DFT results

compound & system & theory & remark & maximum penetration depth of Xe below the topmost surface atom (negative if above it) [Å] & closest-approach distance r$_{min}$ of the projectile to any platinum atom [Å] & maximum recoil energy of any Pt target atom [eV] \\
\hline
clean (111)-oriented platinum surface & one impact of a neutral 4 eV Xe atom, incident at 45° from the normal, on a line that passes 0.92 Å from Pt at the top and 1.05 Å from Pt at the top, slab at 0 K & r²SCAN molecular dynamics & one trajectory, not a mean & -2.06 & 2.24 & 0.98 \\